compound  case  functional  remark  result
amorphous Al$_2$O$_3$ surface with OH at an areal density of 7.2 nm⁻²  C atom (bonded to 2 H, C and P) of intact adsorbed BuPO3H2, areal coverage of 0.45 per square nanometer  r²SCAN+rVV10  one small patch, and a learned potential made the glass; the surface is metastable, as it has a lower form  bond length C-H 1.09 Å; bond length C-C 1.54 Å; bond length C-P 1.78 Å; height above the adsorbate-free surface's top heavy atom 2.2 Å
α-cristobalite SiO$_2$(101) surface with 4.9 single silanol groups per nm²  C atom (in C9H22O4V; bonded to 3 H and C; one of 6 alike) of the adsorbed product of the step O-H* + VO(OiPr)3 → O-V(OH)(OiPr)3*, areal coverage of 0.61 per square nanometer  r²SCAN+rVV10  the product may have lower forms  bond length C-H 1.09 Å; bond length C-C 1.51 Å; height above the adsorbate-free surface's top heavy atom 2.5 Å